Computed values

When a 2D sheet of SbScSeTe<sub>2</sub> (two monolayers stacked with a 180° twist, selenium above deeper-lying tellurium) is calculated with PBE+D3(BJ) (remark: doubtful), the E<sub>vac</sub> − E<sub>CBM</sub> is 5.27 eV.